First-principles data

We ran MACE-MPA-0 (machine-learned potential) on a neutral missing indium atom (v_In) in Nb2InC MAX phase [P63/mmc, No. 194] (relative to the pure elements, supercell of 32 atoms) and found that its defect formation enthalpy ΔHf is 1.84 eV.